DFT results

The (110) surface of antifluorite dimagnesium stannide (thickness t = 7.1 Å) was studied in r²SCAN (remark: doubtful), where its mean density of states in a window of roughly ±0.2 eV centred on EF equals 0.131 states/eV per atom.